## PtSnNb<sub>2</sub>S<sub>8</sub> (platinum tin niobium sulfide), sheet
r²SCAN results
lattice parameter a: 3.515 angstrom
lattice parameter b: 12.30 angstrom
thickness d from the bottommost to the topmost atom: 3.164 angstrom

## Ag<sub>2</sub>In intermetallic, (101) film, thickness ≈ 8 Å, indexed as {610} in the underlying cubic cell
PBEsol results
lattice parameter a: 4.165 angstrom
lattice parameter b: 25.64 angstrom
mean nearest-neighbour (NN) spacing: 2.871 angstrom
thickness d from the bottommost to the topmost atom: 7.438 angstrom

## TaWS<sub>2</sub>Te<sub>2</sub> (No. 187)
r2SCAN+D3(BJ) results
lattice parameter a: 3.409 angstrom
c: 13.20 angstrom

## Tl2InTiCl6 (R-3), Mn substituting for Ti, 1 in 4
r²SCAN results
lattice parameter a: 7.884 angstrom
c: 16.47 angstrom
mean distance between the dopant and its 6 nearest neighbours: 2.522 angstrom
relative change in mean atomic volume: 0.473 %

## SrAg<sub>2</sub>SiTe<sub>4</sub> (No. 23)
r²SCAN results
lattice parameter a: 7.520 angstrom
lattice parameter b: 7.748 angstrom
c: 8.515 angstrom

## PdAl intermetallic (No. 198), substitutional Hf on the Pd site, 1 in every 16 substituted
r²SCAN results
lattice parameter a: 4.907 angstrom
mean distance between the dopant and its 13 nearest neighbours: 2.871 angstrom
relative change in mean atomic volume: 2.619 %

## La2NTe (P4/nmm)
r²SCAN results
lattice parameter a: 4.749 angstrom
c: 9.467 angstrom
ρ: 6.524 g cm⁻³
mean nearest-neighbour (NN) spacing: 2.604 angstrom
shortest nearest-neighbor distance: 2.259 angstrom

## Ni<sub>2</sub>SnTe<sub>2</sub> (nickel tin telluride) (No. 194)
r2SCAN+D3(BJ) results
lattice parameter a: 3.862 angstrom
c: 15.79 angstrom
ρ: 7.999 g cm⁻³
mean nearest-neighbour (NN) spacing: 2.548 angstrom
avg. interlayer spacing: 7.895 angstrom

## TiW<sub>2</sub>MoAl<sub>12</sub> intermetallic (No. 25)
r²SCAN results
lattice parameter a: 3.765 angstrom
lattice parameter b: 8.328 angstrom
c: 7.661 angstrom

## LaNi<sub>2</sub>Ga intermetallic (No. 194)
r²SCAN results
lattice parameter a: 4.179 angstrom
c: 9.646 angstrom
ρ: 7.421 g cm⁻³
mean nearest-neighbour (NN) spacing: 2.539 angstrom
shortest nearest-neighbor distance: 2.446 angstrom

## chalcopyrite cadmium germanium diphosphide (No. 122), substitutional Te on the P site, 1 in every 16 substituted
r²SCAN results
lattice parameter a: 5.797 angstrom
c: 11.01 angstrom
mean distance between the dopant and its 4 nearest neighbours: 2.752 angstrom
relative change in mean atomic volume: 2.827 %

## chalcopyrite copper aluminum telluride, substitutional Hf on the Al site, doped with 10% hafnium
HSE06 results
lattice parameter a: 6.074 angstrom
c: 12.14 angstrom
mean distance between the dopant and its 4 nearest neighbours: 2.778 angstrom
relative change in mean atomic volume: 1.185 %

## Mg<sub>2</sub>CdTe<sub>3</sub> (magnesium cadmium telluride) (No. 9), substitutional I on the Te site (site 1 of 3), 1 in every 18 substituted
r²SCAN results
lattice parameter a: 7.968 angstrom
lattice parameter b: 13.84 angstrom
c: 8.030 angstrom
mean distance between the dopant and its 4 nearest neighbours: 3.051 angstrom
relative change in mean atomic volume: 1.554 %

## HgZn<sub>3</sub>S<sub>3</sub>Te (No. 8), substitutional Li on the Hg site, 1 in every 4 substituted
r²SCAN results
lattice parameter a: 15.04 angstrom
lattice parameter b: 3.873 angstrom
c: 6.965 angstrom
mean distance between the dopant and its 4 nearest neighbours: 2.489 angstrom
relative change in mean atomic volume: -2.512 %

## gamma-calcium sulphate (No. 181), substitutional Se on the S site, 1 in every 6 substituted
r²SCAN results
lattice parameter a: 7.011 angstrom
c: 6.336 angstrom
mean distance between the dopant and its 4 nearest neighbours: 1.638 angstrom
relative change in mean atomic volume: 1.856 %

## CsKNa<sub>2</sub>Te<sub>2</sub> (cesium potassium sodium telluride) (No. 99)
r²SCAN results
lattice parameter a: 5.204 angstrom
c: 8.447 angstrom